formula & space group & case & method & remark & formation energy [eV] \\
\hline
Ta3Nb4VN8 & Cm & neutral Nb vacancy (site 2 of 4), 32-atom cell, from the pure elements & GGA-PBEsol & - & 4.0 \\
K2TaNbO6 & Pm & neutral O vacancy defect (site 1 of 5), relative to the pure elements, supercell of 30 atoms & SevenNet-0+D3(BJ) (machine-learned potential) & - & 5.4 \\
Al2TaNbN4O2 & P1 & neutral O vacancy (next to 1 Al and 1 Ta), 30-atom cell, from the pure elements & r²SCAN & doubtful: it includes the strain energy of another functional's geometry & 6.2 \\
PbS & I4/mmm & neutral Pb vacancy defect, 32-atom supercell at +2.25% equibiaxial strain parallel to (001), Pb-rich growth conditions & PET-OMat-S (machine-learned potential) & - & 2.3 \\
SnGe7 & Amm2 & neutral Sn vacancy defect, 32-atom supercell, Sn-rich conditions & optB88-vdW & doubtful: it includes the strain energy of another functional's geometry & 1.1 \\
AlB2-type TaB2 & P6/mmm & neutral interstitial O atom, 24-atom supercell, Ta-rich conditions & MACE-MPA-0 (machine-learned potential) & - & 2.6 \\
MgCu2-type BaRh2 & - & neutral Rh vacancy defect, 24-atom supercell, Ba-rich conditions & GGA-PBEsol & doubtful & 0.5 \\
Hf3TaSi8 & C222 & neutral Hf vacancy defect (next to 2 Hf, 10 Si and 2 Ta), relative to the pure elements, supercell of 24 atoms & GGA-PBE & - & 3.9 \\
Ta2Se5 & Pbam & neutral native Ta interstitial, 28-atom supercell, Se-rich conditions & GGA-PBEsol & - & 2.0 \\
La2NiZnO6 & R-3 & neutral Ni-on-Zn antisite, relative to the pure elements, supercell of 40 atoms & AM05 & doubtful: it includes the strain energy of another functional's geometry & 1.0 \\
Ga8Se7S & P3m1 & neutral Se vacancy defect (site 4 of 7), relative to the pure elements, supercell of 48 atoms & PBE+D3 & doubtful: it includes the strain energy of another functional's geometry & 2.7 \\
GeSi2N4 & Pm & neutral N vacancy defect (site 2 of 8), relative to the pure elements, supercell of 28 atoms & PBE+D3(BJ) & doubtful: it includes the strain energy of another functional's geometry & 5.1 \\
Ge5SiN8 & Pm & neutral N vacancy defect (site 7 of 8), relative to the pure elements, supercell of 28 atoms & PET-OMat-S (machine-learned potential) & - & 2.3 \\
PbGeO3 & R3c & neutral Pb vacancy defect, relative to the pure elements, supercell of 30 atoms & GGA-PBE & - & 3.5 \\
Sc4AlN5 & C2/m & neutral Sc vacancy defect (site 1 of 2), relative to the pure elements, supercell of 30 atoms & PET-OMat-S (machine-learned potential) & - & 9.0 \\
Ni2P & P-62m & neutral Ni vacancy (4-fold site), 27-atom cell, Ni-rich & GGA-PBEsol & - & 1.0 \\
SnSiO4 & P21 & neutral O vacancy (site 2 of 4), 24-atom cell, from the pure elements & GGA-PBE & doubtful: it includes the strain energy of another functional's geometry & 3.3 \\
Sn2GeSiO8 & C2 & neutral Li interstitial, 24-atom cell, from the pure elements & MACE-MPA-0+D3(BJ) (machine-learned potential) & - & -0.8 \\
Ga3AlP4 & Pmm2 & neutral Al vacancy defect, relative to the pure elements, supercell of 32 atoms & GGA-PBEsol & - & 4.8 \\
Ti2Ta2NbVC6 & Amm2 & neutral C vacancy (site 5 of 6), 24-atom cell, from the pure elements & optB88-vdW & doubtful: it includes the strain energy of another functional's geometry & 0.8 \\
CdZn3O4 & P3m1 & neutral O vacancy defect (site 2 of 4), relative to the pure elements, supercell of 32 atoms & SevenNet-0 (machine-learned potential) & - & 4.3 \\
Ge13Si3 & Cm & neutral Ge vacancy defect (site 12 of 13), 32-atom supercell, Ge-rich conditions & GGA-PBE & doubtful & 2.2 \\
CoNi2S4 & I4_1/amd & neutral interstitial C atom, relative to the pure elements, supercell of 28 atoms & GGA-PBE & doubtful: it includes the strain energy of another functional's geometry & 3.3 \\
InGaAl2O6 & R3 & neutral Al-on-In antisite, relative to the pure elements, supercell of 40 atoms & r²SCAN & doubtful: it includes the strain energy of another functional's geometry & -3.5 \\
SnGe2Sb6S3Te9 & Cm & neutral Te vacancy defect (site 6 of 6), relative to the pure elements, supercell of 42 atoms & PET-OMAD-S (machine-learned potential) & doubtful: it includes the strain energy of another functional's geometry & 1.7 \\
Sr3VMnO8 & R3m & neutral Sr vacancy defect (site 1 of 3), relative to the pure elements, supercell of 26 atoms & GGA-PBE & doubtful: it includes the strain energy of another functional's geometry & 6.7 \\
BaPbF6 & R-3m & neutral native F interstitial, (0001) biaxial strain ε = +1.6%, 24-atom cell, relative to the pure elements & SevenNet-l3i5+D3(BJ) (machine-learned potential) & - & 0.5 \\
AlN & - & neutral N vacancy defect, 48-atom supercell, Al-rich conditions & PET-OMat-S (machine-learned potential) & - & 1.5 \\
Al2O3 & R3m & neutral O vacancy defect (site 1 of 3), 35-atom supercell, O-rich conditions & DFT-LDA & doubtful: it includes the strain energy of another functional's geometry & 6.4 \\
W4S7Te & P3m1 & neutral S vacancy defect (site 3 of 7), relative to the pure elements, supercell of 36 atoms & PET-OMat-S+D3(BJ) (machine-learned potential) & - & 3.7 \\
HfZrSe4 & R-3m & neutral Se vacancy (next to 1 Hf, 3 Se and 3 Zr), 24-atom cell, from the pure elements & PET-OMat-S (machine-learned potential) & - & 0.5 \\
RuPdZnPb & P4mm & neutral Pb-on-Ru antisite, relative to the pure elements, supercell of 32 atoms & r²SCAN & doubtful: it includes the strain energy of another functional's geometry & 1.8 \\